Simulation summary

We ran PBEsol on HSE06 geometries on an O–vacancy defect pair (O_{N}–V_{N}) in zinc blende BN (charge +1, spin 1/2, about Cs symmetry, nucleus: B with 3 N at 1.54 to 1.61 Å and 1 B at 1.93 Å, 1.93 Å from the atom with the most spin) (remark: this charge is never the stable one) and found that its isotropic hyperfine parameter a for ¹¹B is 83.5 MHz, its dipolar hyperfine coupling T of ¹¹B (A∥ = a_iso + 2T) is 14.0 MHz, its nuclear quadrupole coupling constant of ¹¹B is 0.69 MHz and its atomic spin population (Voronoi partitioning) is 0.164 electrons.